single-layer PtSe2 stacked on polar single-layer Ga2Se3 with the α-In2Se3 structure, 1×1 on 1×1 cells, the polar layer strained to fit, as the polar layer's dipole switches from away from PtSe2 to toward it by rev-vdW-DF2 with spin-orbit coupling (remark: not checked against measurements) => change in the conduction band offset (PtSe2's edge minus the polar layer's) -0.930 eV, change in the mean electrostatic potential at PtSe2's atoms relative to the polar layer's 0.989 V
MoSe2 monolayer on a polar single-layer CuBiP2Se6 substrate, 2×2 on 1×1 cells, the polar layer strained to fit, as the polar layer's dipole switches from away from MoSe2 to toward it by HSE06 on r²SCAN+rVV10 geometries (remark: not checked against measurements) => change in the conduction band offset (MoSe2's edge minus the polar layer's) -0.351 eV, change in the mean electrostatic potential at MoSe2's atoms relative to the polar layer's 0.302 V
monolayer PtS2 on a polar monolayer of CuInP2S6, √3×√3 on 1×1 cells, rotated by 30°, the polar layer strained to fit, as the polar layer's dipole switches from away from PtS2 to toward it by HSE06 on r²SCAN+rVV10 geometries (remark: not checked against measurements) => change in the conduction band offset (PtS2's edge minus the polar layer's) -0.747 eV, change in the mean electrostatic potential at PtS2's atoms relative to the polar layer's 0.655 V